{"formula": "Ga2AlB2As5", "sg": "R3m", "xc": "PET-OMat-S (machine-learned potential)", "bulk elastic modulus [GPa]": 78}
{"formula": "BeO2", "sg": "Pa-3", "xc": "LDA", "bulk elastic modulus [GPa]": 231}
{"formula": "Cr3FeAl4", "sg": "P4/mmm", "xc": "r2SCAN", "remark": "not the ground state", "bulk elastic modulus [GPa]": 129}
{"formula": "InAl3Bi4", "sg": "Cm", "xc": "PET-OMAD-S (machine-learned potential)", "bulk elastic modulus [GPa]": 36}
{"formula": "KLaS2", "sg": "P63/mmc", "xc": "PBEsol", "bulk elastic modulus [GPa]": 40}
{"formula": "In3P2As", "sg": "Imm2", "xc": "GFN1-xTB (tight binding)", "bulk elastic modulus [GPa]": 62}
{"formula": "ordered Sn0.3Si0.7", "sg": "I-4m2", "xc": "PBEsol", "bulk elastic modulus [GPa]": 73}
{"formula": "Na3LaAc2Te6", "sg": "C2/m", "xc": "PET-OMat-S (machine-learned potential)", "bulk elastic modulus [GPa]": 24}
{"formula": "Zr3Co4Ge4", "sg": "Immm", "xc": "PET-OMat-S (machine-learned potential)", "bulk elastic modulus [GPa]": 158}
{"formula": "NbPd2Zn3", "sg": "P4mm", "xc": "MACE-MPA-0 (machine-learned potential)", "bulk elastic modulus [GPa]": 119}
{"formula": "Lu3As2Bi", "sg": "P-3m1", "xc": "r2SCAN", "bulk elastic modulus [GPa]": 77}
{"formula": "K5H4Cl", "sg": "Immm", "xc": "PBEsol", "bulk elastic modulus [GPa]": 15}
{"formula": "Rb2AgTlI4", "sg": "P2/m", "xc": "PBEsol", "bulk elastic modulus [GPa]": 14}
{"formula": "CuIn2Cl4", "sg": "C2/m", "xc": "rVV10", "bulk elastic modulus [GPa]": 23}
{"formula": "ordered Sn0.25Ge0.5Si0.25O2", "sg": "P2/m", "xc": "PBEsol", "bulk elastic modulus [GPa]": 231}
{"formula": "W2TiSiC4", "sg": "P3m1", "xc": "HISS", "bulk elastic modulus [GPa]": 239}
{"formula": "Cs2RbGaF6", "sg": "C2/m", "xc": "r2SCAN", "bulk elastic modulus [GPa]": 39}
{"formula": "ZrRhCuSn", "sg": "F-43m", "xc": "PBEsol", "bulk elastic modulus [GPa]": 165}
{"formula": "Ru5Ni", "sg": "P-6m2", "xc": "PBEsol", "bulk elastic modulus [GPa]": 321}
{"formula": "NiRh3Si8", "sg": "Pm-3m", "xc": "PBEsol", "bulk elastic modulus [GPa]": 176}
{"formula": "Ca2AgSi", "sg": "Fm-3m", "xc": "HSE06", "bulk elastic modulus [GPa]": 46}
{"formula": "Rb2IBrF2", "sg": "Cmcm", "xc": "N12", "bulk elastic modulus [GPa]": 16}
{"formula": "ordered Mg0.2Cd0.2Hg0.6Te", "sg": "R3m", "xc": "PET-OMat-S (machine-learned potential)", "bulk elastic modulus [GPa]": 33}
{"formula": "Cu2ZnCdV2O8", "sg": "C2/m", "xc": "PET-MAD-S 1.6 (machine-learned potential)", "bulk elastic modulus [GPa]": 124}
{"formula": "Rb2ZnO2", "sg": "I4/mmm", "xc": "PBEsol", "bulk elastic modulus [GPa]": 29}
{"formula": "NbV3O10", "sg": "Pm", "xc": "rVV10", "bulk elastic modulus [GPa]": 99}
{"formula": "Zr2NS", "sg": "P63/mmc", "xc": "PBEsol", "bulk elastic modulus [GPa]": 188}
{"formula": "SrIn5", "sg": "F-43m", "xc": "LDA", "bulk elastic modulus [GPa]": 43}
{"formula": "La2Ni3Ge", "sg": "P-6m2", "xc": "HSE06", "bulk elastic modulus [GPa]": 89}
{"formula": "scheelite-type AgTcO4", "sg": "I41/a", "xc": "PBEsol", "bulk elastic modulus [GPa]": 51}
{"formula": "Cu2AlBSe4", "sg": "I-4", "xc": "r2SCAN", "bulk elastic modulus [GPa]": 83}
{"formula": "Li2CuNi5", "sg": "I4/mmm", "xc": "PBEsol", "bulk elastic modulus [GPa]": 143}